Simulation summary

[DFT (PBE)] HfSn2, slab model of the (0001) surface, ~13 Å thick, outermost Sn replaced by Si: mean nearest-neighbor separation = 2.792 Å, thickness between the outermost atoms = 9.944 Å, first-neighbor distance from a substitutional site to the film's host atoms = 2.726 Å